{"compound": "ordered Sn0.4Ge0.6", "space_group": "Cm, No. 8", "system": "neutral vacant Sn site (Va_Sn) (site 4 of 4), supercell of 30 atoms", "method": "DFT (PBEsol)", "N(E) within ~0.4 eV of EF [states/eV per atom]": 0.304}
{"compound": "ordered MgBr0.5I1.5", "space_group": "Pm, No. 6", "system": "sheet, 1 layer thick", "method": "HSE06+D3", "computed bandgap [eV]": 4.64}